crystal & space group & theory & absorption threshold for vertical transitions at α = 1 μm⁻¹ [eV] & calculated blueshift of the absorption onset from the bandgap [eV] & absorption threshold for vertical transitions at α = 10 μm⁻¹ [eV] & direct contribution to the absorption coefficient at 589 nm [per μm] & maximum theoretical PV efficiency for a 0.5-micrometer-thick absorber (direct absorption only) [%] \\
\hline
WNa$_{2}$O$_{2}$F$_{4}$ & Pbcn & r2SCAN shifted to the HSE06 gap & 5.95 & 0.11 & 6.85 & 0.00 & 0.0 \\
Hf(SO4)2·4H2O & Fddd & r2SCAN+rVV10 shifted to the HSE06 gap & 6.80 & 0.14 & 7.29 & 0.00 & 0.0 \\